Ag adatom on free-standing 1L 1H-WSe2 with a V_W + 3V_Se defect complex of adjacent sites, cut from the upper face / RPBE on r²SCAN+rVV10 geometries (remark: the same calculation in r2SCAN+rVV10 missed its lab check) / binding energy at the most stable site, relative to the free atom (positive = bound): 1.60 eV / E_TS (through-sheet penetration, free atom = 0): -1.34 eV / energy change from an adatom on the pristine sheet to the most stable site: -1.53 eV / transition-state energy of through-layer migration, adatom on the pristine layer as reference: -1.27 eV
one Pb atom on free-standing graphene with a divacancy / HSE06+rVV10 on r²SCAN+rVV10 geometries (remark: the same calculation in r2SCAN+rVV10 missed its lab check) / binding energy at the most stable site, relative to the free atom (positive = bound): 2.86 eV / energy change from an adatom on the pristine sheet to the most stable site: -2.41 eV
Al in Fm-3m, #225, pair of hydrogen interstitials, 108-site supercell, H–H distance 1.99 Å, 2 shared host neighbors, each H coordinated by 4 Al / r²SCAN (remark: not checked against measurements) / pair binding energy (positive when binding is favorable): 0.091 eV
single Cs atom on free-standing ML 1H-MoS2 with an in-plane S divacancy, both vacancies in the top face at adjacent sites / RPBE on r²SCAN+rVV10 geometries (remark: the same calculation in r2SCAN+rVV10 missed its lab check) / binding energy at the most stable site, relative to the free atom (positive = bound): 2.46 eV / E_TS (through-sheet penetration, free atom = 0): 9.67 eV / energy change from an adatom on the pristine sheet to the most stable site: -1.08 eV / transition-state energy of through-layer migration, adatom on the pristine layer as reference: 11.05 eV